Calculated properties

Formula, Space group, Method, Result
ZnBe4Pt5, P4/mmm, r2SCAN, Pt 5d PDOS per atom integrated over occupied states 8.9; centre of gravity of the occupied Pt 5d states with respect to the Fermi energy -4.28 eV; Zn 3d PDOS per atom integrated over occupied states 10; centre of gravity of the occupied Zn 3d states with respect to the Fermi energy -7.56 eV
CuLuSb2, P4/nmm, r2SCAN, Sb 5s PDOS per atom integrated over occupied states 1.6; centre of gravity of the occupied Sb 5s states with respect to the Fermi energy -9.80 eV; Sb 5p PDOS per atom integrated over occupied states 3.6; centre of gravity of the occupied Sb 5p states with respect to the Fermi energy -3.45 eV
Lu3GdS6, P21/m, r2SCAN, Gd 5d PDOS per atom integrated over occupied states 1.8; Gd 4f PDOS per atom integrated over occupied states 7.1; Gd 4f-band center vs. VBM (occupied states) -4.83 eV; Lu 5d PDOS per atom integrated over occupied states 1.8; Lu 4f PDOS per atom integrated over occupied states 14; Lu 4f-band center vs. VBM (occupied states) -4.15 eV
CrScSr2AsO3, P4/nmm, r2SCAN, Sc 3d PDOS per atom integrated over occupied states 1.3; centre of gravity of the occupied Sc 3d states with respect to the Fermi energy -4.05 eV; Cr 3d PDOS per atom integrated over occupied states 5.0; centre of gravity of the occupied Cr 3d states with respect to the Fermi energy -1.85 eV; As 4s PDOS per atom integrated over occupied states 1.7; centre of gravity of the occupied As 4s states with respect to the Fermi energy -10.87 eV
PuRuSi, Pnma, r2SCAN, Si 3p PDOS per atom integrated over occupied states 2.4; centre of gravity of the occupied Si 3p states with respect to the Fermi energy -3.43 eV
In2ZnSc, Ama2, r2SCAN, In 5p PDOS per atom integrated over occupied states 2.4; centre of gravity of the occupied In 5p states with respect to the Fermi energy -3.42 eV
tetragonal KSbF6, P42/mcm, r2SCAN, K 3p PDOS per atom integrated over occupied states 6.0; K 3p-band center vs. VBM (occupied states) -8.46 eV; Sb 5s PDOS per atom integrated over occupied states 0.6; Sb 5s-band center vs. VBM (occupied states) -6.41 eV; Sb 5p PDOS per atom integrated over occupied states 0.8; Sb 5p-band center vs. VBM (occupied states) -3.36 eV
PuSrTl2S4, P2/m, r2SCAN+rVV10, Tl 6s PDOS per atom integrated over occupied states 1.9; Tl 6s-band center vs. VBM (occupied states) -4.42 eV; Tl 6p PDOS per atom integrated over occupied states 0.9; Pu 6d PDOS per atom integrated over occupied states 2.4; Pu 5f PDOS per atom integrated over occupied states 5.0; Pu 5f-band center vs. VBM (occupied states) -1.67 eV
MgTiRh2, Fm-3m, r2SCAN, Ti 3d PDOS per atom integrated over occupied states 2.8; centre of gravity of the occupied Ti 3d states with respect to the Fermi energy -2.76 eV; Rh 4d PDOS per atom integrated over occupied states 8.5; centre of gravity of the occupied Rh 4d states with respect to the Fermi energy -3.09 eV
MnZn4O5, P3m1, r2SCAN+U, Zn 3d PDOS per atom integrated over occupied states 9.9; Zn 3d-band center vs. VBM (occupied states) -5.42 eV; Mn 3d PDOS per atom integrated over occupied states 5.2; Mn 3d-band center vs. VBM (occupied states) -2.44 eV; O 2p PDOS per atom integrated over occupied states 5.4; O 2p-band center vs. VBM (occupied states) -3.89 eV
Sn4Ag3CaBa2, P-4m2, r2SCAN, Sn 5p PDOS per atom integrated over occupied states 3.4; centre of gravity of the occupied Sn 5p states with respect to the Fermi energy -1.72 eV
Sn3GaSc5, P63/mcm, r2SCAN, Sn 5s PDOS per atom integrated over occupied states 1.4; centre of gravity of the occupied Sn 5s states with respect to the Fermi energy -7.60 eV; Sn 5p PDOS per atom integrated over occupied states 3.2; centre of gravity of the occupied Sn 5p states with respect to the Fermi energy -2.37 eV
SrRh2Se4O12, P2/m, r2SCAN, Rh 4d PDOS per atom integrated over occupied states 7.2; Rh 4d-band center vs. VBM (occupied states) -2.28 eV; Se 4p PDOS per atom integrated over occupied states 2.1; Se 4p-band center vs. VBM (occupied states) -5.99 eV; O 2p PDOS per atom integrated over occupied states 4.7; O 2p-band center vs. VBM (occupied states) -4.11 eV
WMnBiO6, Cc, r2SCAN+U, W 5d PDOS per atom integrated over occupied states 3.0; W 5d-band center vs. VBM (occupied states) -5.32 eV; O 2p PDOS per atom integrated over occupied states 4.9; O 2p-band center vs. VBM (occupied states) -3.58 eV
Sb4O5F2, P21/c, r2SCAN+rVV10, F 2p PDOS per atom integrated over occupied states 5.6; F 2p-band center vs. VBM (occupied states) -3.94 eV
Hf3NiSb7, Pnma, r2SCAN, Sb 5p PDOS per atom integrated over occupied states 3.4; centre of gravity of the occupied Sb 5p states with respect to the Fermi energy -3.35 eV
PbIrCsH6, P3m1, r2SCAN, Cs 5p PDOS per atom integrated over occupied states 6.0; Cs 5p-band center vs. VBM (occupied states) -7.94 eV; Ir 5d PDOS per atom integrated over occupied states 8.0; Ir 5d-band center vs. VBM (occupied states) -2.11 eV; Pb 6s PDOS per atom integrated over occupied states 1.9; Pb 6s-band center vs. VBM (occupied states) -6.61 eV
BaLu2CoO5, Pnma, r2SCAN+U, Ba 5p PDOS per atom integrated over occupied states 5.8; Ba 5p-band center vs. VBM (occupied states) -11.57 eV; Lu 5d PDOS per atom integrated over occupied states 1.3; Lu 5d-band center vs. VBM (occupied states) -3.35 eV; Lu 4f PDOS per atom integrated over occupied states 14; Lu 4f-band center vs. VBM (occupied states) -2.49 eV
Sc2YLaSe4, P2/m, r2SCAN, La 5d PDOS per atom integrated over occupied states 2.3; La 4f PDOS per atom integrated over occupied states 0.2; centre of gravity of the occupied La 4f states with respect to the Fermi energy -2.34 eV; Y 4d PDOS per atom integrated over occupied states 2.1; Sc 3d PDOS per atom integrated over occupied states 1.9; centre of gravity of the occupied Sc 3d states with respect to the Fermi energy -3.09 eV
FeSi-type OsSi, P213, r2SCAN, Os 5d PDOS per atom integrated over occupied states 7.2; Os 5d-band center vs. VBM (occupied states) -3.64 eV; Si 3p PDOS per atom integrated over occupied states 2.7; Si 3p-band center vs. VBM (occupied states) -5.34 eV
OsY2LiO6, P21/c, r2SCAN, Y 4d PDOS per atom integrated over occupied states 1.2; Y 4d-band center vs. VBM (occupied states) -4.19 eV; Os 5d PDOS per atom integrated over occupied states 5.3; Os 5d-band center vs. VBM (occupied states) -4.56 eV; O 2p PDOS per atom integrated over occupied states 4.9; O 2p-band center vs. VBM (occupied states) -3.64 eV
Cu2Mg2SrGe2, R-3m, r2SCAN, Cu 3d PDOS per atom integrated over occupied states 9.8; centre of gravity of the occupied Cu 3d states with respect to the Fermi energy -3.36 eV; Ge 4s PDOS per atom integrated over occupied states 1.6; centre of gravity of the occupied Ge 4s states with respect to the Fermi energy -8.94 eV; Ge 4p PDOS per atom integrated over occupied states 4.2; centre of gravity of the occupied Ge 4p states with respect to the Fermi energy -2.84 eV
InZnRhNi, Pmmm, r2SCAN, Ni 3d PDOS per atom integrated over occupied states 9.0; centre of gravity of the occupied Ni 3d states with respect to the Fermi energy -1.57 eV; Rh 4d PDOS per atom integrated over occupied states 8.6; centre of gravity of the occupied Rh 4d states with respect to the Fermi energy -2.48 eV; Zn 3d PDOS per atom integrated over occupied states 10; centre of gravity of the occupied Zn 3d states with respect to the Fermi energy -7.35 eV
InSc2CuS4, Cmcm, r2SCAN, Cu 3d PDOS per atom integrated over occupied states 9.7; Cu 3d-band center vs. VBM (occupied states) -2.94 eV; Sc 3d PDOS per atom integrated over occupied states 1.6; In 5s PDOS per atom integrated over occupied states 1.8; In 5s-band center vs. VBM (occupied states) -3.23 eV; In 5p PDOS per atom integrated over occupied states 1.0
Sr2Pt4GaSn3, P-4m2, r2SCAN, Sn 5s PDOS per atom integrated over occupied states 1.5; centre of gravity of the occupied Sn 5s states with respect to the Fermi energy -7.83 eV; Sn 5p PDOS per atom integrated over occupied states 2.9; centre of gravity of the occupied Sn 5p states with respect to the Fermi energy -3.35 eV
Bi2PbCs3, Ibam, r2SCAN+rVV10, Cs 5p PDOS per atom integrated over occupied states 6.0; centre of gravity of the occupied Cs 5p states with respect to the Fermi energy -10.07 eV; Pb 6s PDOS per atom integrated over occupied states 1.8; centre of gravity of the occupied Pb 6s states with respect to the Fermi energy -8.31 eV; Pb 6p PDOS per atom integrated over occupied states 2.3; Bi 6s PDOS per atom integrated over occupied states 1.8
BiGa2As, P-4m2, r2SCAN+rVV10, Ga 4s PDOS per atom integrated over occupied states 1.1; centre of gravity of the occupied Ga 4s states with respect to the Fermi energy -7.04 eV; Ga 4p PDOS per atom integrated over occupied states 1.9; Bi 6s PDOS per atom integrated over occupied states 1.5; centre of gravity of the occupied Bi 6s states with respect to the Fermi energy -11.27 eV; Bi 6p PDOS per atom integrated over occupied states 3.3
InNi2Ti2, P42/mnm, r2SCAN, Ti 3d PDOS per atom integrated over occupied states 2.9; centre of gravity of the occupied Ti 3d states with respect to the Fermi energy -1.96 eV; Ni 3d PDOS per atom integrated over occupied states 8.8; centre of gravity of the occupied Ni 3d states with respect to the Fermi energy -2.30 eV; In 5s PDOS per atom integrated over occupied states 1.2; centre of gravity of the occupied In 5s states with respect to the Fermi energy -6.47 eV
SrRhIrSn2, P4/nmm, r2SCAN, Sn 5p PDOS per atom integrated over occupied states 2.8; centre of gravity of the occupied Sn 5p states with respect to the Fermi energy -3.28 eV
UTlOBr4, C2/m, r2SCAN+rVV10, Tl 6s PDOS per atom integrated over occupied states 2.0; Tl 6s-band center vs. VBM (occupied states) -3.48 eV; Tl 6p PDOS per atom integrated over occupied states 0.6; Tl 6p-band center vs. VBM (occupied states) -2.29 eV; U 6d PDOS per atom integrated over occupied states 1.8; U 6d-band center vs. VBM (occupied states) -3.34 eV
GaCu6Si, Pmm2, r2SCAN, Si 3p PDOS per atom integrated over occupied states 3.4; centre of gravity of the occupied Si 3p states with respect to the Fermi energy -4.47 eV
InAu3Ba6, P21/m, r2SCAN, Ba 5p PDOS per atom integrated over occupied states 6.0; centre of gravity of the occupied Ba 5p states with respect to the Fermi energy -14.49 eV; Au 5d PDOS per atom integrated over occupied states 9.9; centre of gravity of the occupied Au 5d states with respect to the Fermi energy -4.81 eV; In 5s PDOS per atom integrated over occupied states 1.7; centre of gravity of the occupied In 5s states with respect to the Fermi energy -4.93 eV